## BaFeAsF (P4/nmm, #129)
r²SCAN results
electron effective mass: 0.92 electron masses

## LaTa3O9 (Pnma)
r²SCAN results
electron effective mass: 1.30 electron masses